{"compound": "Co3Ni", "space_group": "R-3m", "system": "(11-20) surface, 6.1 Å film", "method": "vdW-DF-C09", "workfunction [eV]": 4.32}
{"compound": "hexagonal ordered ScTe0.5Se0.5", "space_group": "P-6m2, hexagonal", "system": "(11-20) surface, 5.8 Å film", "method": "r2SCAN+SOC", "workfunction [eV]": 3.23}
{"compound": "tetragonal Ni4MgAs2", "space_group": "P42/mnm, tetragonal", "system": "(001) surface, 7.3 Å film", "method": "DFT (r2SCAN)", "workfunction [eV]": 4.72}
{"compound": "tetragonal RhZrMg", "space_group": "P4/nmm, tetragonal", "system": "(100) surface, 9.7 Å film", "method": "hybrid DFT (HSE06)", "workfunction [eV]": 3.75}